monoclinic Y₂SiO₅ (201̄) contacted by hexagonal TaB₂ (101̄1) by r²SCAN+rVV10 with HSE06 band edges (remark: this method failed a lab check: a barrier's change between two metals on one substrate) → Schottky barrier to the conduction band 2.39 eV, Schottky barrier to the valence band 4.17 eV
Cu₂Sb deposited on GaN (0001̄) by r²SCAN with HSE06 band edges (remark: this method failed its lab check) → Schottky barrier to the conduction band 1.72 eV, Schottky barrier to the valence band 1.44 eV
rhombohedral HgIn (112̄0)/tetragonal YPO₄ (100) by r²SCAN+rVV10 → minimum atom–atom distance between film and substrate 2.33 angstrom, dipole potential step across the interface 0.06 eV
Pm-3m ThTe(110) on P63/mcm Ti5Si3(10-11) by r²SCAN+rVV10 → interfacial work of separation 2.29 J m-2, minimum atom–atom distance between film and substrate 2.72 angstrom, Φ(ThTe) − Φ(Ti₅Si₃) -0.97 eV